DFT results

formula & symmetry & method & result \\
\hline
Na3IrBr6 & P21/c & r2SCAN+rVV10 & Ir-site Vzz 1.30 ×10²¹ V/m²; ηQ(Ir) 0.77; abs(CQ) for Ir 25.7 MHz; highest Ir NQR frequency 14.0 MHz \\
MgHfPt2Al2 & P-3m1 & DFT (r2SCAN) & Hf-site Vzz -6.97 ×10²¹ V/m² \\
WPd₆Pt & Amm2 & DFT (r2SCAN) & Pt-site Vzz 6.93 ×10²¹ V/m²; ηQ(Pt) 0.94 \\
Sr₂IrCu & R3m & r2SCAN+rVV10 & Ir-site Vzz 14.7 ×10²¹ V/m²; ηQ(Ir) 0.00; abs(CQ) for Ir 291 MHz; highest Ir NQR frequency 145 MHz \\
alpha-PtBi₂ & - & r2SCAN+rVV10 & Pt-site Vzz -2.34 ×10²¹ V/m²; ηQ(Pt) 0.95 \\
SrPtAu₁₁ & C2/m & DFT (r2SCAN) & Pt-site Vzz 12.3 ×10²¹ V/m²; ηQ(Pt) 0.96 \\
CsTbHgSe₃ & Cmcm & r2SCAN+rVV10 & Hg-site Vzz -18.5 ×10²¹ V/m²; ηQ(Hg) 0.30 \\
SmIr₃B₂ & P6/mmm & DFT (r2SCAN) & Ir-site Vzz 14.5 ×10²¹ V/m²; ηQ(Ir) 0.47; abs(CQ) for Ir 286 MHz; highest Ir NQR frequency 148 MHz; B-site Vzz -0.26 ×10²¹ V/m² \\